Computed values

AgGa3 (space group P4/mmm)
functional: SG4
remark: without LO-TO splitting
highest-frequency Γ mode without LO–TO splitting: 168 cm^-1